Simulation summary

We ran r2SCAN meta-GGA on Cr$_{2}$ErSi$_{2}$ (I4/mmm) and found that its maximum ρλ over the transport axes is 26.0 ×10⁻¹⁶ Ω m².
When NaK$_{3}$Cs$_{4}$Br$_{8}$ (R$\bar{3}$m) is calculated with r2SCAN+rVV10, the V/N is 39 Å3/atom.
We ran r2SCAN meta-GGA on Co3AuAl4 (P4/mmm) and found that its formation energy is -0.5 eV/atom.
When Y5CuPb3 (P63/mcm) is calculated with r2SCAN meta-GGA, the V/N is 27 Å3/atom.
We ran r2SCAN meta-GGA on Pd$_{3}$Cd$_{2}$O$_{8}$ (R$\bar{3}$m) and found that its distance to the convex hull is 0.0 meV per atom, its cohesive energy is 3.65 eV/atom and its density is 6.84 g/cm^3.
When VMn$_{2}$F$_{8}$ (I$\bar{4}$2m) is calculated with r2SCAN+U, the in-plane (ab) hole effective mass is 2.6 m0 and the hole effective mass along [001] is 9.3 m0.
When Cs2ZrTe3O12 (R-3m) is calculated with r2SCAN meta-GGA, the computed smallest direct gap including spin–orbit coupling (SOC) is 2.97 eV.
We ran HSE06 hybrid DFT on CrCuAgF$_{6}$ (C2/c) and found that its computed band gap E$_{g}$ is 3.2 eV.